First-principles data

formula & system & functional & remark & ZPVE [eV] \\
\hline
gaseous LaH(tBu)2 & name: bis(tert-butyl)hydridolanthanum & ωB97X-D3(BJ) & - & 6.604 \\
gaseous CoCp(PF3)⁻ & doublet, anion of: (cyclopentadienyl)(trifluorophosphine)cobalt & ωB97X-D3(BJ) & - & 2.524 \\
gaseous CrCpF⁻ & sextet, anion of: (cyclopentadienyl)fluorochromium & ωB97X-D3(BJ) & - & 2.271 \\
gaseous VCl3(NEt2)⁺ & singlet, cation of: trichloro(diethylamido)vanadium & ωB97X-D3(BJ) & the ion is at best metastable & 3.957 \\
gaseous Pd(OH)(dmap)⁻ & doublet, anion of: (1-dimethylamino-2-propoxo)(hydroxo)palladium & ωB97X-D3(BJ) & - & 4.990 \\
gaseous Pt(MeCp)HMe2 & name: hydridodimethyl(methylcyclopentadienyl)platinum & ωB97X-D3(BJ) & - & 5.328 \\
gaseous W(vtms)(CO)4⁻ & doublet, rearranged, anion of: tetracarbonyl(vinyltrimethylsilane)tungsten & ωB97X-D3(BJ) & - & 5.105 \\
gaseous Zr(NMe2)3(O2CH)⁺ & doublet, cation of: tris(dimethylamido)(formato)zirconium & ωB97X-D3(BJ) & - & 7.335 \\
gaseous Ti(SiMe3)(OMe)3⁻ & doublet, anion of: trimethoxo(trimethylsilyl)titanium & ωB97X-D3(BJ) & - & 6.355 \\
gaseous AsH(OiPr)2⁻ & doublet, anion of: diisopropoxyarsine & ωB97X-D3(BJ) & - & 5.495 \\
gaseous NbCl4(OSiMe3)⁻ & doublet, anion of: tetrachloro(trimethylsiloxo)niobium & ωB97X-D3(BJ) & - & 3.289 \\
gaseous Y(OH)(OiPr)2⁺ & doublet, cation of: hydroxodiisopropoxoyttrium & ωB97X-D3(BJ) & - & 5.652 \\
gaseous LaH(NEtMe)2⁺ & doublet, cation of: bis(ethylmethylamido)hydridolanthanum & ωB97X-D3(BJ) & - & 6.094 \\
gaseous GaCl2(hmds) & name: (bis(trimethylsilyl)amido)dichlorogallium & ωB97X-D3(BJ) & - & 6.340 \\
gaseous Co(vtms)(CO)2(NO)⁺ & doublet, cation of: dicarbonyl(nitrosyl)(vinyltrimethylsilane)cobalt & ωB97X-D3(BJ) & - & 4.855 \\
gaseous Ru(NH2)(hfac)(CO)2⁺ & doublet, cation of: amidodicarbonyl(hexafluoroacetylacetonato)ruthenium & ωB97X-D3(BJ) & - & 3.057 \\
gaseous Sc(NMe2)2(OH) & name: bis(dimethylamido)(hydroxo)scandium & ωB97X-D3(BJ) & - & 4.775 \\
gaseous W(CO)4(NMe3)⁺ & doublet, rearranged, cation of: tetracarbonyl(trimethylamine)tungsten & ωB97X-D3(BJ) & - & 4.269 \\
gaseous Sb(NHMe)3⁻ & doublet, anion of: tris(methylamido)antimony & ωB97X-D3(BJ) & the ion is at best metastable & 4.341 \\
gaseous Co(iPr-amd)2⁻ & triplet, anion of: bis(N,N'-diisopropylacetamidinato)cobalt & ωB97X-D3(BJ) & the ion is at best metastable & 13.237 \\
gaseous AsMe2(OiPr) & name: isopropoxydimethylarsine & ωB97X-D3(BJ) & - & 4.718 \\
gaseous PMe2(tBu) & name: (tert-butyl)dimethylphosphine & ωB97X-D3(BJ) & - & 5.413 \\
gaseous MnCp(CO)(N2) & name: carbonyl(cyclopentadienyl)(dinitrogen)manganese & ωB97X-D3(BJ) & a ground state's spin is unsure & 2.763 \\
gaseous PH(NEt2)2 & name: bis(diethylamino)phosphine & ωB97X-D3(BJ) & - & 7.944 \\
gaseous W(C2H4)(CO)5⁻ & doublet, in loosely held pieces, anion of: pentacarbonyl(ethylene)tungsten & ωB97X-D3(BJ) & - & 2.496 \\
gaseous YCp2Br & name: bromobis(cyclopentadienyl)yttrium & ωB97X-D3(BJ) & - & 4.626 \\
gaseous TiCl4(thf)⁻ & doublet, anion of: tetrachloro(tetrahydrofuran)titanium & ωB97X-D3(BJ) & - & 3.398 \\
gaseous Ge(Me-amd)2⁻ & doublet, rearranged, anion of: bis(N,N'-dimethylacetamidinato)germanium & ωB97X-D3(BJ) & the ion is at best metastable & 7.071 \\
gaseous NbPhF4⁻ & doublet, anion of: tetrafluoro(phenyl)niobium & ωB97X-D3(BJ) & - & 2.677 \\
gaseous S(OH)(OtBu)⁻ & doublet, rearranged, anion of: (tert-butoxo)(hydroxo)sulfur & ωB97X-D3(BJ) & - & 3.803 \\
gaseous CoCp(vtms) & name: (cyclopentadienyl)(vinyltrimethylsilane)cobalt & ωB97X-D3(BJ) & - & 6.562 \\
gaseous Pt(OH)(Me-amd) & name: (N,N'-dimethylacetamidinato)(hydroxo)platinum & ωB97X-D3(BJ) & - & 3.984 \\